DFT results

MnS2 (manganese disulfide) (space group Pmn21) by r2SCAN+rVV10 -> b-axis hole effective mass 0.35 mₑ, hole effective mass along [100] 0.62 mₑ, hole mass parallel to the c-axis 3.9 mₑ
RbPrTe4 (space group P4/nbm) by r2SCAN+rVV10 -> hole eff. mass (ab plane) 0.27 mₑ, hole mass parallel to the c-axis 27 mₑ
Bi3TiTaO9 (space group P21) by DFT-r2SCAN -> hole effective mass along [100] 1.6 mₑ, b-axis hole effective mass 4.8 mₑ
MnGa2Se3S (space group P1) by DFT-r2SCAN -> effective mass of holes in a direction inclined at 14° to [011] 0.76 mₑ, hole effective mass at 25° from the normal to the bc plane 2.2 mₑ, effective mass of holes in a direction inclined at 8° to [1−11] 9.9 mₑ
PdTeBr2 (space group P-1) by r2SCAN+rVV10 -> effective mass of holes in a direction inclined at 31° to [11−1] 0.56 mₑ, effective mass of holes in a direction inclined at 13° to [1−10] 1.7 mₑ, effective mass of holes in a direction inclined at 7° to [101] 4.0 mₑ
CuFeAu2O6 (space group C2/c) by r2SCAN+U -> hole effective mass at 10° from the normal to the bc plane 2.1 mₑ, b-axis hole effective mass 2.3 mₑ, mh at 10° to [001] 3.1 mₑ
(NH4)2H2P2O6 (space group Pccn) by r2SCAN+rVV10 -> hole effective mass along [100] 2.7 mₑ, hole mass parallel to the c-axis 4.9 mₑ
LiSrLa3FeO8 (space group Amm2) by r2SCAN+U -> hole mass parallel to the c-axis 3.1 mₑ, b-axis hole effective mass 5.6 mₑ, hole effective mass along [100] 11 mₑ
InPuCl5 (space group C2/c) by r2SCAN+rVV10 -> m* of holes at 3° from the normal to (001) 2.6 mₑ, hole mass 3° off the a-axis 7.0 mₑ, b-axis hole effective mass 8.2 mₑ
LiInThBr6 (space group P-31c) by r2SCAN+rVV10 -> hole eff. mass (ab plane) 0.94 mₑ, hole mass parallel to the c-axis 0.60 mₑ
K2Sc2HfSe6 (space group C2/m) by r2SCAN+rVV10 -> hole effective mass along [100] 0.37 mₑ, b-axis hole effective mass 0.37 mₑ, mh* (⊥ ab plane) 11 mₑ
Cs2HBO2 (space group Cmc21) by DFT-r2SCAN -> b-axis hole effective mass 9.7 mₑ, hole mass parallel to the c-axis 10 mₑ